Calculated properties

Ca1 S4 Sr3 (space group P4/mmm) by LDA => compression modulus 60 GPa